- MgO, vanadium incorporated on the Mg sublattice, charge +2, spin 1/2, about D4h symmetry, nucleus: Mg with 6 O at 2.06 to 2.13 Å, 3.01 Å from the atom with the most spin, mean of 4 alike: HSE06 (remark: the isotropic part lacks core polarization) isotropic ²⁵Mg hyperfine coupling a -1.43 MHz, axial ²⁵Mg hyperfine coupling b (A∥ = a + 2b) -0.22 MHz